Calculated properties

dimerized (100) face of Si0.5Ge0.5 (2×1 reconstruction, every dimer atom singly H-terminated), reaction Ge-H* + B2H6 → Ge-B2H5* + H2, 1.22 nm² surface unit cell, gas-phase pressure of 10 Pa by transition-state theory on rev-vdW-DF2//r²SCAN+rVV10 (remark: this method missed its lab check on sticking probabilities; one random arrangement of the alloy; other bonds change too) => common logarithm of the net per-site reaction rate in s⁻¹ at 150 °C, competition from other reactions ignored -10.6, common logarithm of the net per-site reaction rate in s⁻¹ at 250 °C, competition from other reactions ignored -8.2, common logarithm of the net per-site reaction rate in s⁻¹ at 350 °C, competition from other reactions ignored -6.5, common logarithm of the net per-site reaction rate in s⁻¹ at 450 °C, competition from other reactions ignored -5.2
wurtzite CoO(0001) with 5.7 bridging OH per nm² (a model of cobalt's native oxide), reaction Ru(tmm)(CO)3 → C7H5O3Ru* + H* (by C-H scission; Ru(tmm)(CO)3 = tricarbonyl(trimethylenemethane)ruthenium) at a full inhibitor layer of ethanol (bound by EtOH + OH* → C2H5O* + H2O; 5.7 per nm²), 1.40 nm² cell by HSE06-D3(BJ)//r²SCAN+rVV10 (remark: not checked against measurements; the inhibitors move aside, over an unknown barrier) => reaction energy with the products still adsorbed, referenced to the separated reactants 2.38 eV
bare W-terminated (0001) WC, tricarbonyl(trimethylenemethane)ruthenium adsorbed on a full inhibitor layer of aniline (bound by aniline → C6H6N* + ½ H2; 3.4 per nm²), less one molecule per cell,, 0.88 nm² supercell by transition-state theory on optB88-vdW//r²SCAN+rVV10 (remark: not checked against measurements; the layer has a lower form; with estimated vibrations) => Arrhenius parameter Ea of molecular desorption at 250 °C 1.88 eV, base-10 logarithm of the rate constant for desorption of the intact molecule in s⁻¹ at 150 °C -2.2, base-10 logarithm of the rate constant for desorption of the intact molecule in s⁻¹ at 250 °C 2.1, base-10 logarithm of the rate constant for desorption of the intact molecule in s⁻¹ at 350 °C 5.0
bare Pt(111) surface, reaction [C4H7O]* + Hf(NMe2)4 → NMe2* + [C4H7O]Hf(NMe2)3* (Hf(NMe2)4 = tetrakis(dimethylamido)hafnium) at a full inhibitor layer of butanal (bound by butanal → C4H7O* + ½ H2; 5.4 per nm²), less one molecule per cell,, 1.67 nm² surface unit cell, gas-phase pressure of 10 Pa by transition-state theory on r²SCAN+rVV10 (remark: not checked against measurements; from a constrained structure, not a true saddle; the reference layer relaxed to a lower form; with estimated vibrations) => log10 of the pre-exponential factor for the reaction from the adsorbed state in s⁻¹ at 250 °C 9.2, log k (base 10, k in s⁻¹) for the surface reaction from the adsorbed state at 250 °C -0.4
bare C54-TiSi2(001), reaction Hf(NMe2)4 → Hf(NMe2)3* + NMe2* (Hf(NMe2)4 = tetrakis(dimethylamido)hafnium) at a full inhibitor layer of (dimethylamino)trimethylsilane (bound by SiMe3(NMe2) → SiC3H9* + C2H6N*; 1.3 per nm²), less one molecule per cell,, 1.57 nm² cell by optB88-vdW//r²SCAN+rVV10 (remark: not checked against measurements; the slab has a lower form) => barrier height measured from the adsorbed state 0.62 eV
bare W(110) surface, HfCl4 adsorbed on a full inhibitor layer of phenol (bound by phenol → C6H5O* + ½ H2; 2.7 per nm²), less one molecule per cell,, 1.48 nm² supercell by rev-vdW-DF2//r²SCAN+rVV10 (remark: not checked against measurements) => adsorption energy for molecular (undissociated) adsorption, negative if favourable -2.30 eV
bare Cu(111), bis(2,4-dimethylpentadienyl)ruthenium adsorbed, 1.48 nm² cell, gas at 10 Pa by transition-state theory on optB88-vdW//r²SCAN+rVV10 (remark: not checked against measurements) => log10 of the equilibrium fractional coverage by the intact molecule at 250 °C, ignoring reactions -3.9
Si(100)-(2×1) surface with one OH and one H per dimer and all OH groups aligned on one side of the row, reaction Ru(dmbd)(CO)3 → Ru(dmbd)(CO)2* + CO (Ru(dmbd)(CO)3 = tricarbonyl(2,3-dimethylbutadiene)ruthenium), 1.18 nm² supercell by ωB97M-V//r²SCAN+rVV10 (remark: r2SCAN+rVV10 missed its lab check on barriers) => barrier height measured from the adsorbed state 1.64 eV, ETS − E(separated reactants) 0.91 eV
bare TiN(100), reaction Ru(EtCp)2 → C14H17Ru* + H* (by C-H scission, on the surface's metal atoms; Ru(EtCp)2 = bis(ethylcyclopentadienyl)ruthenium) at a full inhibitor layer of benzaldehyde (bound by benzaldehyde → benzaldehyde*; 2.2 per nm²), 1.78 nm² cell by r²SCAN+rVV10 (remark: not checked against measurements; from a constrained structure, not a true saddle) => ETS − E(separated reactants) 1.07 eV, barrier height measured from the adsorbed state 1.95 eV, ΔETS = ETS(with inhibitor) − ETS(without inhibitor), best site on each surface 0.74 eV
methylated amorphous SiO2 (a model of SiOCH), with 2.8 Si-CH3 and 1.4 OH per nm², reaction Ru(tmm)(CO)3 → Ru(tmm)(CO)2* + CO (Ru(tmm)(CO)3 = tricarbonyl(trimethylenemethane)ruthenium) at a full inhibitor layer of (tert-butyl)(dimethylamino)dimethylsilane (bound by SiMe2(tBu)(NMe2) + H* → SiC6H15* + C2H7N; 0.7 per nm²), 1.45 nm² cell, gas at 10 Pa by transition-state theory on ωB97M-V//r²SCAN+rVV10 (remark: not checked against measurements; a spectator ligand has slipped on or left its metal; from a constrained structure, not a true saddle; one patch of a glass that a learned potential made; the constraint may raise the top; the slab may have a lower form; the true top may be higher; with estimated vibrations) => common logarithm of the net per-site reaction rate in s⁻¹ at 150 °C, competition from other reactions ignored -19.4, common logarithm of the net per-site reaction rate in s⁻¹ at 250 °C, competition from other reactions ignored -15.8, common logarithm of the net per-site reaction rate in s⁻¹ at 350 °C, competition from other reactions ignored -13.3
a-HfO2 surface covered with fluorine at 6.7 atoms/nm², reaction MoCl5 → MoCl4* + Cl* at a full inhibitor layer of (dimethylamino)trimethylsilane (bound by SiMe3(NMe2) + F* → C2H6N* + SiC3H9F; 2.5 per nm²), 1.19 nm² supercell by HSE06-D3(BJ)//r²SCAN+rVV10 (remark: not checked against measurements; one patch of a glass that a learned potential made; the slab has a lower form) => ETS − E(separated reactants) -0.36 eV, barrier height measured from the adsorbed state 0.86 eV, ΔETS = ETS(with inhibitor) − ETS(without inhibitor), best site on each surface 1.61 eV
a-Al2O3 with an OH site density of 7.2 sites/nm², reaction O-H* + MoO2(acac)2 → O-MoO2(acac)* + Hacac (MoO2(acac)2 = bis(acetylacetonato)dioxomolybdenum) at a full inhibitor layer of (dimethylamino)trimethylsilane (bound by SiMe3(NMe2) + H* → SiC3H9* + C2H7N; 2.7 per nm²), 1.11 nm² surface unit cell, gas-phase pressure of 10 Pa by transition-state theory on rev-vdW-DF2//r²SCAN+rVV10 (remark: not checked against measurements; from a constrained structure, not a true saddle; one patch of a glass that a learned potential made; the slab has a lower form; the true top may be higher; with estimated vibrations) => common logarithm of the net per-site reaction rate in s⁻¹ at 150 °C, competition from other reactions ignored -12.7, common logarithm of the net per-site reaction rate in s⁻¹ at 250 °C, competition from other reactions ignored -11.1, common logarithm of the net per-site reaction rate in s⁻¹ at 350 °C, competition from other reactions ignored -10.1
bare Mo(110) surface, reaction C6H5* + H2 → C6H6 + H* at a full inhibitor layer of C6H6 (bound by C6H6 → C6H5* + ½ H2; 2.6 per nm²), 1.54 nm² surface unit cell, gas-phase pressure of 10 Pa by transition-state theory on r²SCAN+rVV10 (remark: this method missed its lab check on layers' densities and losses; a lower path may exist; the loss may only thin the layer) => common logarithm of the net per-site reaction rate in s⁻¹ at 150 °C, competition from other reactions ignored -11.1, common logarithm of the net per-site reaction rate in s⁻¹ at 250 °C, competition from other reactions ignored -6.2, common logarithm of the net per-site reaction rate in s⁻¹ at 350 °C, competition from other reactions ignored -4.0, common logarithm of the net per-site reaction rate in s⁻¹ at 450 °C, competition from other reactions ignored -2.6
Ru(0001), with a quarter layer of O in hcp hollows (2×2), HfCl4 adsorbed on a full inhibitor layer of (dimethylamino)trimethylsilane (bound by SiMe3(NMe2) → SiC3H9* + C2H6N*; 1.1 per nm²), less one molecule per cell,, 1.76 nm² cell by transition-state theory on optB88-vdW//r²SCAN+rVV10 (remark: not checked against measurements; with estimated vibrations) => Arrhenius parameter Ea of molecular desorption at 250 °C 2.53 eV, base-10 logarithm of the rate constant for desorption of the intact molecule in s⁻¹ at 150 °C -12.9, base-10 logarithm of the rate constant for desorption of the intact molecule in s⁻¹ at 250 °C -7.1, base-10 logarithm of the rate constant for desorption of the intact molecule in s⁻¹ at 350 °C -3.2
hexagonal La2O3(0001) surface with a hydroxyl density of 10.0 OH/nm², reaction HfCl4 → HfCl3* + Cl* at a full inhibitor layer of aniline (bound by aniline + OH* → C6H6N* + H2O; 3.3 per nm²), less one molecule per cell,, 1.20 nm² surface unit cell, gas-phase pressure of 10 Pa by transition-state theory on r²SCAN+rVV10 (remark: not checked against measurements; from a constrained structure, not a true saddle; other bonds change too; the inhibitors move aside, over an unknown barrier; the slab has a lower form; the surface has many forms, and lower ones may exist; with estimated vibrations) => common logarithm of the net per-site reaction rate in s⁻¹ at 150 °C, competition from other reactions ignored 4.2, common logarithm of the net per-site reaction rate in s⁻¹ at 250 °C, competition from other reactions ignored 4.1, common logarithm of the net per-site reaction rate in s⁻¹ at 350 °C, competition from other reactions ignored 3.7
pristine NiAl(110) against an amorphous SiO2 surface carrying 4.1 OH groups per nm², initial uptake of tetrakis(ethylmethylamido)hafnium with no inhibitor, at 10 Pa precursor by transition-state theory on optB88-vdW//r²SCAN+rVV10 (no better than guessing on published processes) (remark: r2SCAN+rVV10 missed its lab check on sticking probabilities; first steps on ideal surfaces, not a film's selectivity; one patch of a glass that a learned potential made; the slab has a lower form; this approach missed its lab check on selectivity; uptake on NiAl(110) may be too high; uptake on SiO2 may be too high) => log10 of the uptake rate on NiAl(110) over that on SiO2 at 150 °C 0.0, log10 of the uptake rate on NiAl(110) over that on SiO2 at 250 °C 0.0, log10 of the uptake rate on NiAl(110) over that on SiO2 at 350 °C 0.0
Mo native oxide, modeled as a-MoO3 with 4.1 OH/nm², (1-ethyl-1,4-cyclohexadiene)(ethylbenzene)ruthenium adsorbed, 1.46 nm² surface unit cell, gas-phase pressure of 10 Pa by transition-state theory on r²SCAN+rVV10 (remark: not checked against measurements; one patch of a glass that a learned potential made) => log10 of the equilibrium fractional coverage by the intact molecule at 250 °C, ignoring reactions 0.0
amorphous Si3N4 surface with 4.3 NH2 nm⁻² and 4.3 NH nm⁻², reaction [C2H4S2]H* + Hf(NMe2)4 → [C2H4S2]Hf(NMe2)3* + HNMe2 (Hf(NMe2)4 = tetrakis(dimethylamido)hafnium) at a full inhibitor layer of 1,2-ethanedithiol (bound by ethanedithiol + NH2* → C2H5S2* + NH3; 3.4 per nm²), less one molecule per cell,, 1.16 nm² supercell by HSE06-D3(BJ)//r²SCAN+rVV10 (remark: not checked against measurements; its edge-sharing tetrahedra may be unusually reactive; one patch of a glass that a learned potential made; the reference layer relaxed to a lower form; the slab has a lower form) => ETS − E(separated reactants) -0.76 eV, barrier height measured from the adsorbed state 0.27 eV, reaction energy with the products still adsorbed, referenced to the separated reactants -1.76 eV, energy of the separated products relative to the separated reactants -1.26 eV
clean (110)-oriented NiAl surface, reaction [C4H9S]* + MoCl5 → Cl* + [C4H9S]MoCl4 at a full inhibitor layer of butanethiol (bound by BuSH → C4H9S* + ½ H2; 6.5 per nm²), 0.92 nm² surface unit cell, gas-phase pressure of 10 Pa by transition-state theory on optB88-vdW//r²SCAN+rVV10 (remark: not checked against measurements; an inhibitor lifts off the surface, over an unknown barrier; from a constrained structure, not a true saddle; includes a rearrangement of the surface; the adsorbed precursor is ionized, so this holds only at about one per cell; the top is only an upper limit; the top may be a constrained point on the way into the layer; with estimated vibrations) => activation energy of the reaction from the adsorbed state, from the local Arrhenius slope at 400 °C 2.26 eV, log k (base 10, k in s⁻¹) for the surface reaction from the adsorbed state at 400 °C -4.3
bare Ir(111) surface, reaction MoF6 → MoF5* + F*, 1.02 nm² supercell by RPBE//r²SCAN+rVV10 (remark: not checked against measurements; the product is barely a minimum) => reaction energy with the products still adsorbed, referenced to the separated reactants 1.20 eV
(3 OH + 1 H2O) per 4 top Ga atoms on GaN(0001), reaction O-H* + MoF6 → O-MoF5* + HF, 1.05 nm² surface unit cell, gas-phase pressure of 10 Pa by transition-state theory on HSE06-D3(BJ)//r²SCAN+rVV10 (remark: not checked against measurements; the polar slab has an unscreened field; the slab has a lower form) => Arrhenius activation energy for desorption of the gaseous product at 250 °C 0.84 eV, common logarithm of k_des in s⁻¹ for the volatile product at 250 °C 9.1
amorphous Ta2O5 at an OH density of 4.7 per nm² on which Mo(C6H6)2 has bound as O-Mo(C6H6)(C6H6·H)* by taking H from a surface O-H*, H2 adsorbed, 1.27 nm² surface unit cell, gas-phase pressure of 10 Pa by transition-state theory on HSE06-D3(BJ)//r²SCAN+rVV10 (remark: not checked against measurements; one patch of a glass that a learned potential made; the slab has a lower form) => log10 of the equilibrium fractional coverage by the intact molecule at 250 °C, ignoring reactions -7.3
bare Rh(111) surface, MoF6 adsorbed, 0.99 nm² supercell by RPBE//r²SCAN+rVV10 (remark: not checked against measurements; its electronic state is in doubt; r2SCAN+rVV10's magnetism here may be an artefact) => adsorption energy for molecular (undissociated) adsorption, negative if favourable 0.04 eV
bare Co(0001) surface, reaction Mo(cht)(CO)3 → Mo(cht)(CO)2* + CO* (Mo(cht)(CO)3 = tricarbonyl(cycloheptatriene)molybdenum), 0.84 nm² supercell by r²SCAN+rVV10 => Mo–C separation at the saddle point for the bond that breaks 2.63 Å, lower bound on the magnitude of the imaginary vibrational frequency at the transition state 127 1/cm, zero-point correction to the TS energy referenced to the separated reactants -0.07 eV